Simulation summary

Compound; Space group; System; Method; Remark; Result
Nb3CoRu2Si3; Amm2; -; GGA-PBEsol; -; average volume per atom 14.0 Å^3/atom
Zn2Cd5Se3Te4; R3m; neutral vacancy on the Cd sublattice (site 1 of 5), pure-element reservoirs, 42-atom supercell; r²SCAN; -; energy of formation 3.68 eV
(001)-oriented NiCoFe surface; Pnma; 14.9 Å slab; r²SCAN; doubtful: the cells may differ in a second way, such as a distortion that only some of them made, so their differences needn't come from the stated change; total magnetic moment per atom 1.83 μB/atom
AgLaSrSe3; Cmcm; neutral vacancy on the Se sublattice (5-fold site), pure-element reservoirs, 36-atom supercell; HSE06; doubtful: it includes the strain energy of another functional's geometry; energy of formation 3.44 eV
CuNi4Co3; P4mm; Rh at the Co position (next to 8 Co and 4 Cu), with 8.33% rhodium; AM05; -; "D(E) averaged from about 0.4 eV below to about 0.4 eV above EF 1.243 states/eV per atom; spin polarisation in the vicinity of the Fermi level -58.60 %; total magnetization of the cell 27.97 μB; maximum spin magnetic moment on a single atom 1.692 μB"
(110)-oriented ZnCa4O5 surface; I4; 10.4 Å slab; LDA; doubtful: it includes the strain energy of another functional's geometry; surface energy γ 1.35 J/m2
Al2Cu2S3Te; C2; P at the S position (site 1 of 2), substitution level 1/12; GGA-PBEsol; doubtful; "total magnetization of the cell 0.222 μB; maximum spin magnetic moment on a single atom 0.043 μB"
TiTaCo2; P4/mmm; (110) surface, 8.0 Å film; HSE06; -; vacuum work function 4.31 eV
Pb4SnSe4Te; R-3m; -; PET-MAD-S 1.6 (machine-learned potential); -; min. optical phonon freq. at Γ (imag. as negative) 10.73 cm-1
RhY3Ge3; P-1; -; r2SCAN+rVV10+SOC; -; D(E) averaged from about 0.4 eV below to about 0.4 eV above EF 0.508 states/eV per atom
Zn2Hg3Cd2Te7; P1; Li at the Hg position (site 3 of 3), substitution level 1/6; HSE06; doubtful: it includes the strain energy of another functional's geometry; ΔE_sub -0.45 eV
(010)-oriented Al3GaInAs5 surface; Cm; 4.1 Å slab; HSE06; -; theoretical Eg^dir 2.626 eV
(001)-oriented BeRbI3 surface; C2/m; 12.0 Å slab; r²SCAN; -; ionization potential (IP) 6.02 eV
LuSBr; Pmmn; neutral interstitial H atom, 24-atom supercell; rVV10; -; "total magnetization of the cell 1 μB; maximum spin magnetic moment on a single atom 0.337 μB"
PtYSi; Pnma; neutral Y self-interstitial, 24-atom supercell; HSE06; -; D(E) averaged from about 0.4 eV below to about 0.4 eV above EF 0.310 states/eV per atom
PtIr3Ca2Si4; C222; Mn at the Ir position (4-fold site), substitution level 1/9; GGA-PBEsol; -; "D(E) averaged from about 0.4 eV below to about 0.4 eV above EF 0.495 states/eV per atom; spin polarisation in the vicinity of the Fermi level -1.27 %; total magnetization of the cell 0.264 μB; maximum spin magnetic moment on a single atom 0.294 μB"